{"formula": "AsTaY", "sg": "I4/mmm, tetragonal", "case": "+2.25% biaxial strain in (001), no Poisson relaxation", "xc": "PET-OMAD-S (machine-learned potential)", "remark": "without LO-TO splitting", "highest phonon wavenumber at q = 0 (without LO–TO splitting) [cm⁻¹]": 198}
{"formula": "Ni5GeSi", "sg": "P4/mmm", "xc": "TM", "formation energy from the elements [eV/atom]": -0.4}